9R-BaO3Si, interstitial silicon (Si_i) / r²SCAN with HSE06 band edges (remark: further charges may be stable) / classical nonradiative multiphonon (NMP) barrier for electron capture in charge state +4 0.19 eV
GeO6Ta2 in Cc, monoclinic, interstitial germanium (Ge_i) / r²SCAN with HSE06 band edges (remark: further charges may be stable) / classical nonradiative multiphonon (NMP) barrier for electron capture in charge state +4 0.37 eV
corundum-type In2O3, interstitial oxygen (O_i) / r²SCAN with HSE06 band edges / classical nonradiative multiphonon (NMP) barrier for electron capture in charge state +1 0.17 eV
rutile O2Ti, fluorine substituting for oxygen (F_O) / DD-RSH-CAM (remark: further charges may be stable) / classical nonradiative hole-trapping barrier (defect charge 0 before capture) 0.98 eV
GaNbO4 in C2/m, monoclinic, oxygen vacancy (V_O), lattice site 4i, frac. coords [0.14, 0, 0.02] / r²SCAN with HSE06 band edges / classical nonradiative hole-trapping barrier (defect charge 0 before capture) 0.29 eV
O3SrTi in Imma, orthorhombic, nickel substituting for titanium (Ni_Ti) / r²SCAN with HSE06 band edges (remark: further charges may be stable; By its imaginary polar vibration the perfect crystal would distort at 0 K, and these numbers are for the undistorted form) / classical nonradiative multiphonon (NMP) barrier for electron capture in charge state 0 0.22 eV
O7TaY3 in C2221, orthorhombic, iron substituting for tantalum (Fe_Ta) / r²SCAN with HSE06 band edges (remark: further charges may be stable) / classical nonradiative multiphonon (NMP) barrier for electron capture in charge state -1 0.37 eV
Hf2N2O in I4/mmm, tetragonal, niobium substituting for hafnium (Nb_Hf) / r²SCAN with HSE06 band edges (remark: further charges may be stable) / classical nonradiative hole-trapping barrier (defect charge 0 before capture) 1.56 eV
zincblende CdS, interstitial titanium (Ti_i) / r²SCAN with HSE06 band edges (remark: further charges may be stable) / classical nonradiative hole-trapping barrier (defect charge +2 before capture) 0.12 eV
tetragonal zircon BiVO4 in I41/amd, Sn on Bi's site / r²SCAN with HSE06 band edges / classical nonradiative hole-trapping barrier (defect charge -1 before capture) 0.47 eV
Ag2F6Hf in P-62m, hexagonal, niobium substituting for hafnium (Nb_Hf) / r²SCAN with HSE06 band edges (remark: further charges may be stable) / classical nonradiative hole-trapping barrier (defect charge 0 before capture) 0.41 eV / vertical emission energy for radiative hole capture by the 0 state 1.71 eV
Bi2O4Sr in C2/m, monoclinic, nickel substituting for bismuth (Ni_Bi), lattice site 4i, frac. coords [0.42, 0, 0.73] / r²SCAN+rVV10 with HSE06 band edges (remark: further charges may be stable) / classical nonradiative hole-trapping barrier (defect charge -1 before capture) 0.39 eV
Na3O6Rb2Re in C2/m, monoclinic, fluorine substituting for oxygen (F_O), lattice site 4i, frac. coords [0.3, 0, 0.67] / r²SCAN with HSE06 band edges (remark: further charges may be stable) / classical nonradiative hole-trapping barrier (defect charge 0 before capture) 0.47 eV
C9H6CrO3 in P21/m, monoclinic, fluorine substituting for oxygen (F_O), 4f site at (0.43, 0.06, 0.28) / r²SCAN+rVV10 with HSE06 band edges / classical nonradiative multiphonon (NMP) barrier for electron capture in charge state +1 0.57 eV
HfNa2O7Si2 in P-1, triclinic, niobium substituting for hafnium (Nb_Hf) / r²SCAN with HSE06 band edges / classical nonradiative hole-trapping barrier (defect charge 0 before capture) 1.93 eV
Ag6O20Te4W3 in C2/c, monoclinic, manganese substituting for tellurium (Mn_Te), on the 8f position with (x, y, z) = (0.08, 0.36, 0.04) / r²SCAN with HSE06 band edges / classical nonradiative multiphonon (NMP) barrier for electron capture in charge state 0 0.21 eV
B2Ba2MgO6 in R-3m, rhombohedral, silicon substituting for boron (Si_B) / r²SCAN with HSE06 band edges / classical nonradiative hole-trapping barrier (defect charge 0 before capture) 0.42 eV
CdMg2O3 in P-3m1, trigonal, iron substituting for magnesium (Fe_Mg) / r²SCAN with HSE06 band edges / classical nonradiative multiphonon (NMP) barrier for electron capture in charge state +2 0.55 eV
MgTe2O5 in Pbcn, Fe on Mg's site / r²SCAN with HSE06 band edges (remark: further charges may be stable) / classical nonradiative multiphonon (NMP) barrier for electron capture in charge state +1 0.37 eV / luminescence band maximum for radiative capture of an electron by the defect with charge +1 1.01 eV
Bi2Mg4O9 in P-3c1, trigonal, bismuth-on-magnesium antisite defect (Bi_Mg), Wyckoff position 4d (1/3, 2/3, 0.02) / r²SCAN with HSE06 band edges (remark: further charges may be stable) / classical nonradiative hole-trapping barrier (defect charge +2 before capture) 0.39 eV / vertical emission energy for radiative hole capture by the +2 state 1.03 eV
pyrite-type O2Sn in Pa-3, cubic, vanadium substituting for tin / r²SCAN with HSE06 band edges (remark: further charges may be stable) / classical nonradiative hole-trapping barrier (defect charge 0 before capture) 0.58 eV
BiO3Y in R3c, rhombohedral, bismuth-on-yttrium antisite defect (Bi_Y) / r²SCAN with HSE06 band edges (remark: further charges may be stable) / classical nonradiative multiphonon (NMP) barrier for electron capture in charge state +2 0.40 eV
Ca5Ga6O14 in Cmc21, orthorhombic, manganese substituting for gallium (Mn_Ga), Wyckoff site 8b, x = 0.14, y = 0.15, z = 0.74 / r²SCAN with HSE06 band edges / classical nonradiative multiphonon (NMP) barrier for electron capture in charge state +1 0.18 eV
O8SeTe3 in P-1, triclinic, chlorine substituting for oxygen (Cl_O), lattice site 2i, frac. coords [0.32, 0.36, 0.07] / r²SCAN+rVV10 with HSE06 band edges (remark: further charges may be stable) / classical nonradiative hole-trapping barrier (defect charge 0 before capture) 0.15 eV
GaAlF6 in R-3, Pm on Ga's site / r²SCAN with HSE06 band edges (remark: further charges may be stable) / classical nonradiative multiphonon (NMP) barrier for electron capture in charge state +1 1.59 eV
Ba2OSe in Pmn21, orthorhombic, oxygen vacancy (V_O) / r²SCAN+rVV10 with HSE06 band edges (remark: further charges may be stable) / classical nonradiative multiphonon (NMP) barrier for electron capture in charge state +2 0.51 eV
V2O3(SeO4)2 in C2/c, interstitial V / r²SCAN with HSE06 band edges / classical nonradiative hole-trapping barrier (defect charge +2 before capture) 0.09 eV
Hf7ZrO16 in P1, Nb on Zr's site / r²SCAN with HSE06 band edges / classical nonradiative hole-trapping barrier (defect charge 0 before capture) 2.50 eV
GaInO4Zn in R3m, rhombohedral, titanium substituting for zinc (Ti_Zn) / DD-RSH-CAM (remark: further charges may be stable) / classical nonradiative hole-trapping barrier (defect charge +1 before capture) 1.25 eV / vertical emission energy for radiative hole capture by the +1 state 2.67 eV
BBa2FN2 in Pnma, orthorhombic, fluorine-on-nitrogen antisite defect (F_N), Wyckoff position 4c at (0.31, 0.25, 0.74) / r²SCAN with HSE06 band edges / classical nonradiative multiphonon (NMP) barrier for electron capture in charge state +2 0.04 eV
Bi25GaO39 in P1, Bi on Ga's site / r²SCAN with HSE06 band edges (remark: further charges may be stable) / classical nonradiative multiphonon (NMP) barrier for electron capture in charge state +1 0.37 eV